Simulation summary

According to harmonic transition-state theory on RPBE//rev-vdW-DF2, *SiFI3 → *SiFI2 + *I on Mo3Si(110) (Si-terminated) (remark: the barrier may be too low, as DFT didn't follow the whole path) has a base-10 logarithm of the forward reaction rate constant in s⁻¹ at 200 °C of 10.9, a base-10 logarithm of the forward reaction rate constant in s⁻¹ at 300 °C of 11.2, a base-10 logarithm of the forward reaction rate constant in s⁻¹ at 400 °C of 11.4, a base-10 logarithm of the per-site reverse rate constant in s⁻¹ at 300 °C and unit coverages of 4.9 and a log10 of the reactive uptake coefficient per gas-surface collision at T = 300 °C of -0.2.
According to harmonic transition-state theory on RPBE//rev-vdW-DF2, the reaction cyclo[CH2CH2CH2CHCHCH]* → chd* + H* on Al-terminated RuAl(100) (chd: 1,3-cyclohexadiene) has a base-10 logarithm of the forward reaction rate constant in s⁻¹ at 200 °C of -0.5, a base-10 logarithm of the forward reaction rate constant in s⁻¹ at 300 °C of 1.8, a base-10 logarithm of the forward reaction rate constant in s⁻¹ at 400 °C of 3.5 and a base-10 logarithm of the per-site reverse rate constant in s⁻¹ at 300 °C and unit coverages of 2.7.
At the harmonic transition-state theory on RPBE//rev-vdW-DF2 level, the reaction AlCl* → Al* + Cl* on Al/Ni-terminated NiAl(110) precovered with 10.7 O per nm² (cell cross-section 0.94 nm^2) (remark: the surface itself rearranges; only an estimate, as no saddle converged) shows a base-10 logarithm of the forward reaction rate constant in s⁻¹ at 200 °C of -5.8, a base-10 logarithm of the forward reaction rate constant in s⁻¹ at 300 °C of -2.5, a base-10 logarithm of the forward reaction rate constant in s⁻¹ at 400 °C of -0.2 and a base-10 logarithm of the per-site reverse rate constant in s⁻¹ at 300 °C and unit coverages of 13.1.
At the harmonic transition-state theory on optB88-vdW//rev-vdW-DF2 level, SiFCH3* → CH3* + SiF* on the Si-terminated (10-11) surface of hexagonal MoSi2 (remark: the same calculation in rev-vdW-DF2 missed its lab check on barriers) shows a base-10 logarithm of the forward reaction rate constant in s⁻¹ at 200 °C of 0.1, a base-10 logarithm of the forward reaction rate constant in s⁻¹ at 300 °C of 2.2, a base-10 logarithm of the forward reaction rate constant in s⁻¹ at 400 °C of 3.7 and a base-10 logarithm of the per-site reverse rate constant in s⁻¹ at 300 °C and unit coverages of 2.2.